First-principles data

compound	symmetry	experiment	method	calculated electronic band gap [eV]
cubic ZnS	-	band gap = 3.68 eV (cubic, 298 K)	GW (G0W0@LDA)	3.15
zinc-blende BeS	F4̄3m, No. 216	band gap = 5.5 eV	DFT-r2SCAN	3.60